Simulation summary

Ba4Sc3O10 (space group I4/mmm, tetragonal), V(Ba)⁰ (9-fold site), cell size N_atoms = 34 by HSE06 hybrid DFT -> density of states within about 0.4 eV of the Fermi level 0.758 states/eV per atom